## PtGeO4 (space group C2/m)
r2SCAN+rVV10 results
first moment of the normalized platinum partial phonon density of states: 212 1/cm
first moment of the normalized germanium partial phonon density of states: 265 1/cm
first moment of the normalized oxygen partial phonon density of states: 528 1/cm

## tetragonal TaPtMgO6 (space group P42nm)
DFT (r2SCAN) results
first moment of the normalized magnesium partial phonon density of states: 315 1/cm
first moment of the normalized platinum partial phonon density of states: 208 1/cm
first moment of the normalized tantalum partial phonon density of states: 133 1/cm
first moment of the normalized oxygen partial phonon density of states: 454 1/cm

## orthorhombic CuYBaSe3 (space group Cmcm)
r2SCAN+rVV10 results
first moment of the normalized barium partial phonon density of states: 84 1/cm
first moment of the normalized yttrium partial phonon density of states: 144 1/cm
first moment of the normalized copper partial phonon density of states: 112 1/cm
first moment of the normalized selenium partial phonon density of states: 141 1/cm

## NiAs-type scandium monotelluride
r2SCAN+rVV10 results
first moment of the normalized scandium partial phonon density of states: 176 1/cm
first moment of the normalized tellurium partial phonon density of states: 116 1/cm

## monoclinic WInO2 (space group C2/m)
r2SCAN+U results
first moment of the normalized indium partial phonon density of states: 94 1/cm
first moment of the normalized tungsten partial phonon density of states: 148 1/cm
first moment of the normalized oxygen partial phonon density of states: 413 1/cm

## tetragonal Co2YB2 (space group I4/mmm)
DFT (r2SCAN) results
first moment of the normalized yttrium partial phonon density of states: 152 1/cm
first moment of the normalized cobalt partial phonon density of states: 274 1/cm
first moment of the normalized boron partial phonon density of states: 528 1/cm

## Cu2Mg Laves phase
DFT (r2SCAN) results
first moment of the normalized magnesium partial phonon density of states: 210 1/cm
first moment of the normalized copper partial phonon density of states: 160 1/cm

## rhombohedral CrNiF6 (space group R-3)
r2SCAN+U results
first moment of the normalized nickel partial phonon density of states: 226 1/cm
first moment of the normalized chromium partial phonon density of states: 383 1/cm
first moment of the normalized fluorine partial phonon density of states: 322 1/cm

## tetragonal GdLiCl4 (space group I41/a)
DFT (r2SCAN) results
first moment of the normalized lithium partial phonon density of states: 296 1/cm
first moment of the normalized gadolinium partial phonon density of states: 101 1/cm
first moment of the normalized chlorine partial phonon density of states: 165 1/cm

## hexagonal InMg3 (space group P63/mmc)
DFT (r2SCAN) results
first moment of the normalized magnesium partial phonon density of states: 180 1/cm
first moment of the normalized indium partial phonon density of states: 83 1/cm

## orthorhombic dithorium oxide phosphate (Th2O(PO4)2) (space group Cmce)
DFT (r2SCAN) results
first moment of the normalized thorium partial phonon density of states: 131 1/cm
first moment of the normalized phosphorus partial phonon density of states: 651 1/cm
first moment of the normalized oxygen partial phonon density of states: 459 1/cm

## triclinic AuBaF6 (space group P-1)
DFT (r2SCAN) results
first moment of the normalized barium partial phonon density of states: 91 1/cm
first moment of the normalized gold partial phonon density of states: 168 1/cm
first moment of the normalized fluorine partial phonon density of states: 281 1/cm

## trigonal VMg2O3 (space group P-3m1)
r2SCAN+U results
first moment of the normalized magnesium partial phonon density of states: 348 1/cm
first moment of the normalized vanadium partial phonon density of states: 268 1/cm
first moment of the normalized oxygen partial phonon density of states: 447 1/cm

## monoclinic HfNF (space group P21/c)
DFT (r2SCAN) results
first moment of the normalized hafnium partial phonon density of states: 164 1/cm
first moment of the normalized nitrogen partial phonon density of states: 588 1/cm
first moment of the normalized fluorine partial phonon density of states: 267 1/cm

## half-Heusler VRuSb (space group F-43m)
DFT (r2SCAN) results
first moment of the normalized vanadium partial phonon density of states: 221 1/cm
first moment of the normalized ruthenium partial phonon density of states: 192 1/cm
first moment of the normalized antimony partial phonon density of states: 162 1/cm

## orthorhombic germanium difluoride (GeF2) (space group P212121)
r2SCAN+rVV10 results
first moment of the normalized germanium partial phonon density of states: 165 1/cm
first moment of the normalized fluorine partial phonon density of states: 242 1/cm

## orthorhombic Al2Fe3Si4 (space group Cmcm)
DFT (r2SCAN) results
first moment of the normalized iron partial phonon density of states: 264 1/cm
first moment of the normalized aluminum partial phonon density of states: 310 1/cm
first moment of the normalized silicon partial phonon density of states: 329 1/cm

## cubic SnRuFeTi (space group F-43m)
DFT (r2SCAN) results
mean phonon frequency: 201 1/cm
Debye temperature from the mean phonon frequency: 386 K
maximum phonon gap width Δω_max: 0 1/cm
E_ZPE: 37.4 meV per atom
specific heat cv at 298 K: 0.284 J g⁻¹ K⁻¹

## hexagonal Ba3As2P (space group P-62m)
r2SCAN+rVV10 results
first moment of the normalized barium partial phonon density of states: 87 1/cm
first moment of the normalized arsenic partial phonon density of states: 125 1/cm
first moment of the normalized phosphorus partial phonon density of states: 203 1/cm

## SrCaYBiO6 (space group P-1)
DFT (r2SCAN) results
first moment of the normalized strontium partial phonon density of states: 141 1/cm
first moment of the normalized calcium partial phonon density of states: 185 1/cm
first moment of the normalized yttrium partial phonon density of states: 198 1/cm
first moment of the normalized bismuth partial phonon density of states: 165 1/cm
first moment of the normalized oxygen partial phonon density of states: 373 1/cm

## hexagonal Ni13Dy3B2 (space group P6/mmm)
DFT (r2SCAN) results
first moment of the normalized dysprosium partial phonon density of states: 103 1/cm
first moment of the normalized nickel partial phonon density of states: 200 1/cm
first moment of the normalized boron partial phonon density of states: 527 1/cm

## triclinic zinc molybdate (ZnMoO4) (space group P-1)
DFT (r2SCAN) results
first moment of the normalized zinc partial phonon density of states: 172 1/cm
first moment of the normalized molybdenum partial phonon density of states: 297 1/cm
first moment of the normalized oxygen partial phonon density of states: 436 1/cm

## low-temperature tetragonal NiPr2O4
r2SCAN+U results
first moment of the normalized praseodymium partial phonon density of states: 138 1/cm
first moment of the normalized nickel partial phonon density of states: 253 1/cm
first moment of the normalized oxygen partial phonon density of states: 373 1/cm

## tetragonal CrLuO4 (space group I4122)
r2SCAN+U results
first moment of the normalized lutetium partial phonon density of states: 125 1/cm
first moment of the normalized chromium partial phonon density of states: 404 1/cm
first moment of the normalized oxygen partial phonon density of states: 426 1/cm

## moganite (silicon dioxide)
DFT (r2SCAN) results
first moment of the normalized silicon partial phonon density of states: 608 1/cm
first moment of the normalized oxygen partial phonon density of states: 546 1/cm

## cubic Cu5Pd5B2 (space group F-43m)
DFT (r2SCAN) results
first moment of the normalized palladium partial phonon density of states: 143 1/cm
first moment of the normalized copper partial phonon density of states: 157 1/cm
first moment of the normalized boron partial phonon density of states: 416 1/cm

## La2Ni2In (space group P4/mbm)
DFT (r2SCAN) results
first moment of the normalized lanthanum partial phonon density of states: 91 1/cm
first moment of the normalized nickel partial phonon density of states: 92 1/cm
first moment of the normalized indium partial phonon density of states: 89 1/cm

## monoclinic lithium nickelate (LiNiO2) (space group C2/m)
r2SCAN+U results
first moment of the normalized lithium partial phonon density of states: 339 1/cm
first moment of the normalized nickel partial phonon density of states: 307 1/cm
first moment of the normalized oxygen partial phonon density of states: 442 1/cm

## GaCrSnO6 (space group P42nm)
r2SCAN+U results
first moment of the normalized gallium partial phonon density of states: 212 1/cm
first moment of the normalized chromium partial phonon density of states: 318 1/cm
first moment of the normalized tin partial phonon density of states: 198 1/cm
first moment of the normalized oxygen partial phonon density of states: 460 1/cm

## Ca2Ga2O2Se3 (space group P-3m1)
r2SCAN+rVV10 results
first moment of the normalized calcium partial phonon density of states: 201 1/cm
first moment of the normalized gallium partial phonon density of states: 194 1/cm
first moment of the normalized oxygen partial phonon density of states: 385 1/cm
first moment of the normalized selenium partial phonon density of states: 152 1/cm

## tetragonal VHfSi (space group P4/nmm)
DFT (r2SCAN) results
first moment of the normalized hafnium partial phonon density of states: 132 1/cm
first moment of the normalized vanadium partial phonon density of states: 254 1/cm
first moment of the normalized silicon partial phonon density of states: 350 1/cm

## orthorhombic Al5Sb3Te3 (space group Pmm2)
r2SCAN+rVV10 results
first moment of the normalized aluminum partial phonon density of states: 279 1/cm
first moment of the normalized antimony partial phonon density of states: 122 1/cm
first moment of the normalized tellurium partial phonon density of states: 97 1/cm